First-principles data

In2O3 with an amorphous structure, In atom (bonded to 5 O; 3.04 Å from the defect) at an O vacancy (charge 0; the missing O was bonded to 3 In; nearest metals In at 1.5 Å, In at 1.8 Å, In at 3.0 Å, In at 3.6 Å and In at 3.7 Å); r²SCAN (remark: such values missed their lab check, which had only other elements; a learned potential made the glass); quadrupole coupling C_Q of ¹¹⁵In -294 MHz; field-gradient asymmetry η 0.18
a-InGaZnO (In:Ga:Zn = 3:1:1), In atom (bonded to 5 O at 2.09 to 2.28 Å), defect-free, melt-quenched sample 3; r2SCAN with semicore states (remark: such values missed their lab check, which had only other elements; a learned potential made the glass); quadrupole coupling C_Q of ¹¹⁵In -146 MHz
amorphous InGaZnO4 of low density (5.53 g/cm³), In atom (bonded to 6 O; 3.99 Å from the defect) at an O vacancy holding two H (charge 0; as two H on metals; the missing O was bonded to 1 In and 2 Ga; nearest metals Ga at 1.6 Å, In at 2.2 Å, Ga at 2.5 Å, Zn at 2.9 Å and Ga at 3.6 Å); LAK on r2SCAN geometries (remark: such values missed their lab check, which had only other elements; a learned potential made the glass); quadrupole coupling C_Q of ¹¹⁵In 213 MHz
amorphous In-Zn oxide (In:Zn = 1:5), In atom (bonded to 6 O; to 5 O without the defect; 3.56 Å from the defect) at an O vacancy holding two H (charge 0; as two H on metals; the missing O was bonded to 1 In and 3 Zn; nearest metals Zn at 2.0 Å, Zn at 2.1 Å, In at 2.4 Å, Zn at 2.6 Å and Zn at 2.6 Å); LAK on r2SCAN geometries (remark: such values missed their lab check, which had only other elements; a learned potential made the glass); quadrupole coupling C_Q of ¹¹⁵In 220 MHz
a-InGaZnO (In:Ga:Zn = 2:1:1), In atom (bonded to 5 O; 2.36 Å from the defect) at an O vacancy (charge +2; the missing O was bonded to 1 In, 1 Ga and 2 Zn; nearest metals Zn at 1.9 Å, In at 2.4 Å, Zn at 2.8 Å, Ga at 2.8 Å and Ga at 3.6 Å); LAK on r2SCAN geometries (remark: such values missed their lab check, which had only other elements; a learned potential made the glass; includes a lasting rearrangement of the glass; the sign means little, as η is near 1); quadrupole coupling C_Q of ¹¹⁵In 245 MHz
amorphous In-Ga-Zn oxide (In:Ga:Zn = 4:2:3), In atom (bonded to 6 O; 2.53 Å from the defect) at interstitial H (charge +1; as a hydroxyl; nearest metals Zn at 2.5 Å, Zn at 2.5 Å, In at 2.5 Å, Ga at 2.8 Å and Ga at 2.8 Å); LAK on r2SCAN geometries (remark: such values missed their lab check, which had only other elements; a learned potential made the glass); quadrupole coupling C_Q of ¹¹⁵In -367 MHz
a-InGaZnO (In:Ga:Zn = 5:1:6), In atom (bonded to 5 O and 1 H; to 5 O without the defect; 2.18 Å from the defect) at interstitial H (charge -1; as H on metal; nearest metals In at 1.9 Å, In at 2.0 Å, In at 2.2 Å, Zn at 2.9 Å and In at 3.5 Å); HSE06 on r2SCAN geometries (remark: such values missed their lab check, which had only other elements; a learned potential made the glass; usually not the lowest form at this charge; includes a lasting rearrangement of the glass); quadrupole coupling C_Q of ¹¹⁵In -280 MHz
amorphous In-Ga-Zn oxide (In:Ga:Zn = 1:1:2), In atom (bonded to 5 O at 2.10 to 2.25 Å), defect-free, quenched sample 1; r2SCAN with semicore states (remark: such values missed their lab check, which had only other elements; a learned potential made the glass; the sign means little, as η is near 1); quadrupole coupling C_Q of ¹¹⁵In 235 MHz
a-InGaZnO (In:Ga:Zn = 2:2:1), In atom (bonded to 6 O at 2.05 to 2.41 Å), defect-free, melt-quenched sample 8; HSE06 on r2SCAN geometries (remark: such values missed their lab check, which had only other elements; a learned potential made the glass); quadrupole coupling C_Q of ¹¹⁵In -267 MHz
amorphous In-Ga-Zn oxide (In:Ga:Zn = 3:1:2), In atom (bonded to 5 O; 3.39 Å from the defect) at an O vacancy (charge 0; the missing O was bonded to 1 In, 1 Ga and 2 Zn; nearest metals Ga at 1.8 Å, Zn at 1.9 Å, Zn at 2.4 Å, In at 2.5 Å and In at 3.4 Å); LAK on r2SCAN geometries (remark: such values missed their lab check, which had only other elements; a learned potential made the glass); quadrupole coupling C_Q of ¹¹⁵In 194 MHz
amorphous ternary oxide containing indium and gallium in a mole ratio of 1 to 2, In atom (bonded to 5 O; 2.69 Å from the defect) at an O vacancy (charge +2; the missing O was bonded to 2 In and 1 Ga; nearest metals Ga at 2.1 Å, In at 2.4 Å, In at 2.7 Å, Ga at 3.0 Å and Ga at 3.4 Å); r²SCAN (remark: such values missed their lab check, which had only other elements; a learned potential made the glass; the sign means little, as η is near 1); quadrupole coupling C_Q of ¹¹⁵In 376 MHz; field-gradient asymmetry η 0.93
amorphous ternary oxide containing indium and zinc in a mole ratio of 1 to 2, In atom (bonded to 5 O at 2.09 to 2.22 Å), defect-free, melt-quenched sample 1; HSE06 on r2SCAN geometries (remark: such values missed their lab check, which had only other elements; a learned potential made the glass; the sign means little, as η is near 1); quadrupole coupling C_Q of ¹¹⁵In 272 MHz
a-InGaZnO (In:Ga:Zn = 1:1:4), In atom (bonded to 5 O; 2.66 Å from the defect) at an O vacancy holding two H (charge +2; as one H on metal and a hydroxyl; the missing O was bonded to 1 In and 3 Zn; nearest metals Zn at 1.9 Å, Zn at 2.0 Å, Zn at 2.4 Å, In at 2.6 Å and Ga at 3.1 Å); LAK on r2SCAN geometries (remark: such values missed their lab check, which had only other elements; a learned potential made the glass); quadrupole coupling C_Q of ¹¹⁵In 153 MHz
amorphous ternary oxide containing indium and zinc in a mole ratio of 5 to 1, In atom (bonded to 5 O; 3.91 Å from the defect) at interstitial H (charge -1; as H on metal; nearest metals In at 1.9 Å, In at 2.0 Å, In at 2.2 Å, In at 3.2 Å and Zn at 3.3 Å); HSE06 on r2SCAN geometries (remark: such values missed their lab check, which had only other elements; a learned potential made the glass; usually not the lowest form at this charge); quadrupole coupling C_Q of ¹¹⁵In 282 MHz
a-InGaZnO (In:Ga:Zn = 1:3:2), In atom (bonded to 5 O; 2.48 Å from the defect) at an O vacancy (charge 0; the missing O was bonded to 2 In, 1 Ga and 1 Zn; nearest metals In at 1.4 Å, Ga at 1.6 Å, In at 2.5 Å, Zn at 2.6 Å and Ga at 3.7 Å); HSE06 on r2SCAN geometries (remark: such values missed their lab check, which had only other elements; a learned potential made the glass); quadrupole coupling C_Q of ¹¹⁵In 429 MHz
amorphous In-Zn oxide (In:Zn = 1:3), In atom (bonded to 4 O; to 5 O without the defect; 2.65 Å from the defect) at an O vacancy holding one H (charge +1; as H on metal; the missing O was bonded to 1 In and 3 Zn; nearest metals Zn at 1.9 Å, Zn at 1.9 Å, Zn at 2.5 Å, In at 2.7 Å and In at 3.3 Å); LAK on r2SCAN geometries (remark: such values missed their lab check, which had only other elements; a learned potential made the glass; the structure isn't a minimum in HSE06); quadrupole coupling C_Q of ¹¹⁵In -239 MHz
a-InGaZnO (In:Ga:Zn = 5:1:3), In atom (bonded to 4 O at 2.02 to 2.18 Å), defect-free, melt-quenched sample 3; r2SCAN with semicore states (remark: such values missed their lab check, which had only other elements; a learned potential made the glass); quadrupole coupling C_Q of ¹¹⁵In -308 MHz
a-InGaZnO (In:Ga:Zn = 4:1:1), In atom (bonded to 4 O; to 5 O without the defect; 2.13 Å from the defect) at an O vacancy (charge +2; the missing O was bonded to 2 In and 1 Ga; nearest metals In at 2.1 Å, In at 2.2 Å, Ga at 2.2 Å, In at 3.2 Å and In at 3.9 Å); r²SCAN (remark: such values missed their lab check, which had only other elements; a learned potential made the glass); quadrupole coupling C_Q of ¹¹⁵In 297 MHz; field-gradient asymmetry η 0.60
amorphous ternary oxide containing indium and gallium in a mole ratio of 3 to 1, In atom (bonded to 5 O at 2.04 to 2.57 Å), defect-free, melt-quenched sample 4; r²SCAN (remark: such values missed their lab check, which had only other elements; a learned potential made the glass; the sign means little, as η is near 1); quadrupole coupling C_Q of ¹¹⁵In 353 MHz; field-gradient asymmetry η 0.97
amorphous In-Ga-Zn oxide (In:Ga:Zn = 10:1:1), In atom (bonded to 5 O; 2.60 Å from the defect) at interstitial H (charge -1; as a hydroxyl; nearest metals Zn at 2.3 Å, Ga at 2.4 Å, In at 2.6 Å, In at 2.6 Å and In at 2.9 Å); r²SCAN (remark: such values missed their lab check, which had only other elements; a learned potential made the glass; it may ionize in a larger cell; metals trap two of the electrons, and in HSE06 such forms are almost never as stable as charge +1; includes a lasting rearrangement of the glass); quadrupole coupling C_Q of ¹¹⁵In -167 MHz; field-gradient asymmetry η 0.67
amorphous ternary oxide containing indium and gallium in a mole ratio of 2 to 1, In atom (bonded to 6 O at 2.08 to 2.42 Å), defect-free, melt-quenched sample 1; LAK on r2SCAN geometries (remark: such values missed their lab check, which had only other elements; a learned potential made the glass); quadrupole coupling C_Q of ¹¹⁵In 334 MHz